First-principles data

Task: estimate the r²SCAN+rVV10 result for EtSH adsorbed on Si(110), with one H on each top Si atom (0.80 intact molecules per nm²).
Answer: deformation energy of the surface 0.00 eV, molecular deformation energy on adsorption 0.00 eV, interaction energy between the distorted adsorbate and distorted surface -0.28 eV and nonlocal dispersion component of E$_{ads}$ -0.18 eV